Calculated properties

Within r²SCAN, a (041)-oriented LaNi4Pt surface (Cmmm) is found to have a specific surface energy of 1.88 J/m².